Simulation summary

* PdPtGe$_{2}$ (space group No. 31): r²SCAN+rVV10 (remark: doubtful: it includes the strain energy of another functional's geometry) energy of mixing from PtGe and PdGe in the Pnma structure -14.53 meV/atom